Within PW6B95-D3(BJ)//ωB97X-D3(BJ), the gas-phase reaction CoCp(CO)2 + Si(OCH3)(OSiH3)3 → Co(CH3O)(CO)2 + Si(OSiH3)3(cyclo[CHCHCHCHCH]) (second reactant: a molecular model of a methoxy group; surface modeled: silica) (remark: not checked against measurements) is found to have an enthalpy of the singlet transition state for step 1 of 2 relative to the separated reactants at 298 K of 179.2 kJ mol⁻¹.
the gas-phase ligand exchange Cu(dmap)2 + SiH2Cl2 → CuH(dmap) + SiHCl2OCH(CH2N(CH3)2)(CH3) (dmap: 1-dimethylamino-2-propoxide) was studied in ωB97M-V//ωB97X-D3(BJ) (remark: not checked against measurements), where its H(TS) − H(separated reactants) at 298 K, doublet path, step 1 of 2 equals -37.6 kJ mol⁻¹.
the gas-phase ligand exchange HfF4 + BCl3 → HfClF3 + BCl2F was studied in CCSD(T)//ωB97X-D3(BJ) (remark: not checked against measurements; its basis overbinds saddles with such heavy atoms, so the barrier is probably too low), where its enthalpy of the singlet transition state for step 2 of 2 relative to the separated reactants at 298 K equals -43.0 kJ mol⁻¹.
the gas-phase ligand exchange Ru(acac)3 + BH3 → RuH(acac)2 + BH2OC(CH3)(CHC(CH3)(O)) (acac: acetylacetonate) was studied in PBE0-D3(BJ)//ωB97X-D3(BJ) (remark: not checked against measurements), where its H(TS) − H(separated reactants) at 298 K, doublet path, step 2 of 2 equals -34.8 kJ mol⁻¹.